Simulation summary

| crystal | symmetry | case | functional | E_vac − EF [eV] |
|---|---|---|---|---|
| AuCuZn2 | Pmmn | (100) slab, film 11.0 angstroms in thickness | r²SCAN+D3(BJ)-ATM | 4.75 |
| Sr2Cu | C2/m | (010) slab, film 4.3 angstroms in thickness | r²SCAN | 2.53 |